Calculated properties

Formula; Case; Theory; Result
intermediate of the gas-phase ligand exchange Ru(dmpd)2 + AlCl3 → Ru(dmpd)Cl + Al(dmpd)Cl2; "singlet, with both the old and the new bonds; dmpd: 2,4-dimethylpentadienyl"; ωB97X-D3(BJ); "S_rel (298 K, 1 bar, separated reactants as zero) -170.8 J/(mol K); Hirshfeld charge of the first reactant fragment 0.29 e"
an intermediate of the gas-phase ligand exchange RhCl(CO)2 + GeH4 → RhH(CO)2 + GeH3Cl; singlet, whose only reacting bonds are the old Rh-Cl and the new Rh-H; ωB97X-D3(BJ); "S_rel (298 K, 1 bar, separated reactants as zero) -141.9 J/(mol K); Rh–Ge distance for the extra bond between the two reactants 2.40 Å; Mayer bond order of the extra rhodium–germanium bond connecting the two reactant fragments 0.86; Hirshfeld charge of the first reactant fragment 0.03 e"
gas-phase ScBr₃···SiH₂Cl₂ adduct formed prior to ligand exchange to ScHBr₂ and SiHBrCl₂; singlet; ωB97X-D3(BJ); "S_rel (298 K, 1 bar, separated reactants as zero) -152.9 J/(mol K); Sc–Cl distance for the extra bond between the two reactants 2.56 Å; Mayer bond order of the extra scandium–chlorine bond connecting the two reactant fragments 0.42; Hirshfeld charge of the first reactant fragment -0.25 e"
gas-phase Ta(CH₃)₃Cl₂···Ga(CH₃)₃ adduct formed prior to ligand exchange to Ta(CH₃)₄Cl and Ga(CH₃)₂Cl; singlet; ωB97X-D3(BJ); "S_rel (298 K, 1 bar, separated reactants as zero) -228.5 J/(mol K); Ta–Ga distance for the extra bond between the two reactants 2.81 Å; Mayer bond order of the extra tantalum–gallium bond connecting the two reactant fragments 0.17; Ta–C distance for the extra bond between the two reactants 2.76 Å; Mayer bond order of the extra tantalum–carbon bond connecting the two reactant fragments 0.28; Hirshfeld charge of the first reactant fragment -0.07 e"
an intermediate of the gas-phase ligand exchange ScBr3 + Al(C2H5)3 → Sc(C2H5)Br2 + Al(C2H5)2Br; singlet, with both the old and the new bonds; ωB97X-D3(BJ); "S_rel (298 K, 1 bar, separated reactants as zero) -191.3 J/(mol K); Sc–C distance for the extra bond between the two reactants 2.59 Å; Mayer bond order of the extra scandium–carbon bond connecting the two reactant fragments 0.20; Sc–H distance for the extra bond between the two reactants 2.20 Å; Mayer bond order of the extra scandium–hydrogen bond connecting the two reactant fragments 0.13; Hirshfeld charge of the first reactant fragment -0.12 e"
gas-phase adduct of PtCl₂(CO) with HBr preceding oxidative addition to form PtHBrCl₂(CO); singlet; ωB97X-D3(BJ); "S_rel (298 K, 1 bar, separated reactants as zero) -138.3 J/(mol K); Hirshfeld charge of the first reactant fragment -0.26 e"
reactant complex of the gas-phase protolysis NbH3Cp2 + HI → NbH3CpI + CpH; singlet; ωB97X-D3(BJ); "S_rel (298 K, 1 bar, separated reactants as zero) -134.2 J/(mol K); Hirshfeld charge of the first reactant fragment 0.07 e"
ligand-exchange intermediate for Ti(CH₃)₂Cl₂(g) + Al(CH₃)₃(g) → Ti(CH₃)₃Cl(g) + Al(CH₃)₂Cl(g); singlet, with both the old and the new bonds; ωB97X-D3(BJ); "S_rel (298 K, 1 bar, separated reactants as zero) -193.1 J/(mol K); Ti–Al distance for the extra bond between the two reactants 2.76 Å; Mayer bond order of the extra titanium–aluminum bond connecting the two reactant fragments 0.17; Ti–C distance for the extra bond between the two reactants 2.95 Å; Mayer bond order of the extra titanium–carbon bond connecting the two reactant fragments 0.13; Hirshfeld charge of the first reactant fragment -0.03 e"
initial complex formed between YCl₃ and CH₃OH in the gas phase before protolytic cleavage to Y(CH₃O)Cl₂ and HCl; singlet; ωB97X-D3(BJ); "S_rel (298 K, 1 bar, separated reactants as zero) -125.9 J/(mol K); Hirshfeld charge of the first reactant fragment -0.30 e"
reactant complex of the gas-phase insertion NbH3Cp2 + SiF2 → NbH2(SiHF2)Cp2; singlet; ωB97X-D3(BJ); "S_rel (298 K, 1 bar, separated reactants as zero) -158.7 J/(mol K); Hirshfeld charge of the first reactant fragment 0.26 e"
the reactant complex of the gas-phase abstraction Nb(CH3)3Cl2 + NH2 → Nb(CH2)(CH3)2Cl2 + NH3; doublet; ωB97X-D3(BJ); "S_rel (298 K, 1 bar, separated reactants as zero) -145.9 J/(mol K); Nb–N distance for the extra bond between the two reactants 2.15 Å; Mayer bond order of the extra niobium–nitrogen bond connecting the two reactant fragments 0.63; Hirshfeld charge of the first reactant fragment -0.12 e; spin density summed over the first reactant's atoms 0.26"
gas-phase adduct of MoI₄ with N₂H₄ preceding oxidative addition to form Mo(NH₂)₂I₄; triplet; ωB97X-D3(BJ); "S_rel (298 K, 1 bar, separated reactants as zero) -156.3 J/(mol K); Hirshfeld charge of the first reactant fragment -0.17 e; spin density summed over the first reactant's atoms 1.97"
the product complex of the gas-phase protolysis HfF4 + HBr → HfBrF3 + HF; singlet; ωB97X-D3(BJ); "S_rel (298 K, 1 bar, separated reactants as zero) -114.5 J/(mol K); Hirshfeld charge of the first reactant fragment -0.03 e"
ligand-exchange intermediate for NbI₅(g) + Al(C₂H₅)₃(g) → Nb(C₂H₅)I₄(g) + Al(C₂H₅)₂I(g); singlet, with both the old and the new bonds; ωB97X-D3(BJ); "S_rel (298 K, 1 bar, separated reactants as zero) -216.5 J/(mol K); Nb–H distance for the extra bond between the two reactants 2.15 Å; Mayer bond order of the extra niobium–hydrogen bond connecting the two reactant fragments 0.17; Hirshfeld charge of the first reactant fragment 0.15 e"
initial complex formed between ZrCl₃F and HF in the gas phase before protolytic cleavage to ZrCl₂F₂ and HCl; singlet; ωB97X-D3(BJ); "S_rel (298 K, 1 bar, separated reactants as zero) -121.2 J/(mol K); Hirshfeld charge of the first reactant fragment -0.13 e"
entrance-channel complex of the protolysis AlH(CH₃)₂(g) + (CH₃)₃CNH₂(g) → Al((CH₃)₃CNH)(CH₃)₂(g) + H₂(g); singlet; ωB97X-D3(BJ); "S_rel (298 K, 1 bar, separated reactants as zero) -176.8 J/(mol K); Hirshfeld charge of the first reactant fragment -0.33 e"
reactant complex of the gas-phase protolysis Zr(N(CH₃)₂)4 + CH₃OH → Zr(N(CH₃)₂)3(CH₃O) + HN(CH₃)₂; singlet; ωB97X-D3(BJ); "S_rel (298 K, 1 bar, separated reactants as zero) -163.0 J/(mol K); Hirshfeld charge of the first reactant fragment -0.20 e"
reactant complex of the gas-phase ligand exchange Cu(P(CH3)3)(acac) + SiH2Cl2 → Cu(P(CH3)3)Cl + SiH2ClOC(CH3)(CHC(CH3)(O)); "singlet; acac: acetylacetonate"; ωB97X-D3(BJ); "S_rel (298 K, 1 bar, separated reactants as zero) -191.2 J/(mol K); Hirshfeld charge of the first reactant fragment 0.29 e"
product complex of the gas-phase protolysis Hf(N(CH3)2)3Cp + HI → Hf(N(CH3)2)2CpI + HN(CH3)2; singlet; ωB97X-D3(BJ); "S_rel (298 K, 1 bar, separated reactants as zero) -180.5 J/(mol K); Hirshfeld charge of the first reactant fragment 0.16 e"
gas-phase ReCl₅ + SiH₂I₂ ligand-exchange product complex before dissociation into ReCl₄I and SiH₂ClI; triplet; ωB97X-D3(BJ); "S_rel (298 K, 1 bar, separated reactants as zero) -146.6 J/(mol K); Hirshfeld charge of the first reactant fragment -0.18 e; spin density summed over the first reactant's atoms 1.99"